Computed values

Task: estimate the SevenNet-0 (machine-learned potential) result for BaCdOS (11-20) (space group P6_3mc, #186) (d_slab = 10.4 Å).
Answer: γ_surf 0.4 J/m2

Q: What does LDA give for NbPtCu (11-20) (space group P-6m2, #187) (d_slab = 8.6 Å) (remark: doubtful: it includes the strain energy of another functional's geometry)?
A: The γ_surf is 2.9 J/m2.

Q: What does PET-MAD-S 1.6 (machine-learned potential) give for RbHgF2Br (110) (space group P2_1/m, #11) (d_slab = 7.8 Å)?
A: The γ_surf is 0.2 J/m2.

Task: estimate the MACE-MPA-0 (machine-learned potential) result for AgCu3 (110) (space group P4/mmm, #123) (d_slab = 9.5 Å).
Answer: γ_surf 1.1 J/m2

Q: What does EAM (force field) give for Ta5W4Cu (101) (space group P4/mmm, #123) (d_slab = 12.6 Å)?
A: The γ_surf is 2.6 J/m2.

Q: What does PBEsol give for Hf2CN (100) (space group P4/nmm, #129) (d_slab = 8.0 Å)?
A: The γ_surf is 3.5 J/m2.

Task: estimate the HISS result for the (110) surface of Sc4NbCo5 (space group P4/mmm) (8.7 Å film) (remark: doubtful: it includes the strain energy of another functional's geometry).
Answer: γ_surf 1.9 J/m2

Task: estimate the PBEsol result for Mn3IrSi (110) (space group P2_13, #198) (d_slab = 8.8 Å) (remark: doubtful).
Answer: γ_surf 2.2 J/m2

Q: What does PET-OMat-S (machine-learned potential) give for MnPt5 (100) (space group Cmmm, #65) (d_slab = 7.7 Å)?
A: The γ_surf is 2.0 J/m2.

Q: What does HSEsol+SOC give for WRuGe2 (110) (space group Fm-3m, #225) (d_slab = 8.6 Å) (remark: doubtful: it includes the strain energy of another functional's geometry)?
A: The γ_surf is 1.3 J/m2.

Task: estimate the optPBE-vdW result for La2PdIn2 (110) (space group C2/m, #12) (d_slab = 11.2 Å) (remark: doubtful: it includes the strain energy of another functional's geometry).
Answer: γ_surf 1.0 J/m2

Q: What does PET-MAD-S 1.6 (machine-learned potential) give for the (110) surface of SrAgBi (space group F-43m) (5.0 Å film) (remark: doubtful: this method may have relaxed the cell to another structure than the given one)?
A: The γ_surf is 0.6 J/m2.

Task: estimate the HISS result for the (100) surface of AgAl3 (space group P4/nmm) (10.1 Å film) (remark: doubtful: it includes the strain energy of another functional's geometry).
Answer: γ_surf 1.0 J/m2

Task: estimate the PET-OMat-S (machine-learned potential) result for Co2PdNi (100) (space group I-4m2, #119) (d_slab = 3.6 Å).
Answer: γ_surf 1.9 J/m2

Task: estimate the PET-MAD-S 1.6 (machine-learned potential) result for K2N2Cl (010) (space group C2/m, #12) (d_slab = 6.3 Å).
Answer: γ_surf 0.3 J/m2

Task: estimate the WC result for Sc2RhZn (110) (space group Fm-3m, #225) (d_slab = 11.5 Å) (remark: doubtful: it includes the strain energy of another functional's geometry).
Answer: γ_surf 1.5 J/m2

Task: estimate the EAM (force field) result for WAu (110) (space group Pm-3m, #221) (d_slab = 13.6 Å).
Answer: γ_surf 1.1 J/m2

Q: What does HSE06 give for SrMg2Rh (001) (space group Cmcm, #63) (d_slab = 4.0 Å) (remark: doubtful: it includes the strain energy of another functional's geometry)?
A: The γ_surf is 0.7 J/m2.

Task: estimate the PET-OMat-S (machine-learned potential) result for the (100) surface of VGe2 (space group I4/mmm) (8.1 Å film).
Answer: γ_surf 1.5 J/m2

Task: estimate the HSE06 result for the (11-20) surface of ilmenite-type ZnSnO3 (space group R-3) (5.3 Å film).
Answer: γ_surf 1.2 J/m2

Task: estimate the r2SCAN+rVV10 result for SrMg2CrN4 (110) (space group Pmn2_1, #31) (d_slab = 8.8 Å).
Answer: γ_surf 1.2 J/m2

Q: What does HSE06 give for RbMgCrF6 (11-20) (space group P312, #149) (d_slab = 5.2 Å)?
A: The γ_surf is 0.6 J/m2.

Task: estimate the HISS result for the (11-20) surface of AgCl (space group R3m) (6.3 Å film) (remark: doubtful: it includes the strain energy of another functional's geometry).
Answer: γ_surf 0.2 J/m2

Task: estimate the HSE06 result for AlGeO3 (10-10) (space group P-31m, #162) (d_slab = 8.4 Å).
Answer: γ_surf 1.4 J/m2

Task: estimate the MACE-MPA-0 (machine-learned potential) result for YCoRuGe2 (100) (space group I-4m2, #119) (d_slab = 6.1 Å).
Answer: γ_surf 1.7 J/m2

Task: estimate the PBEsol result for Hf5In (10-10) (space group P-62m, #189) (d_slab = 14.1 Å).
Answer: γ_surf 2.3 J/m2

Q: What does HSE06 give for CaVGe3 (10-10) (space group P6_3/mmc, #194) (d_slab = 5.3 Å) (remark: doubtful: it includes the strain energy of another functional's geometry)?
A: The γ_surf is 1.0 J/m2.

Task: estimate the PET-OMAD-S+D3(BJ) (machine-learned potential) result for the (110) surface of BaSrZnP2 (space group Cmc21) (8.2 Å film).
Answer: γ_surf 1.2 J/m2

Task: estimate the HSE06 result for HfZrMo (100) (space group I4mm, #107) (d_slab = 8.4 Å) (remark: doubtful: it includes the strain energy of another functional's geometry).
Answer: γ_surf 2.1 J/m2

Task: estimate the MACE-MPA-0 (machine-learned potential) result for In2GaNSb2 (11-20) (space group P3m1, #156) (d_slab = 10.3 Å).
Answer: γ_surf 0.1 J/m2

Q: What does r²SCAN give for Pt2Pd3Zn2 (100) (space group C2/m, #12) (d_slab = 4.4 Å)?
A: The γ_surf is 1.8 J/m2.

Task: estimate the HSE06 result for the (010) surface of Ca2RuSi2 (space group C2/m) (4.3 Å film) (remark: doubtful: it includes the strain energy of another functional's geometry).
Answer: γ_surf 1.2 J/m2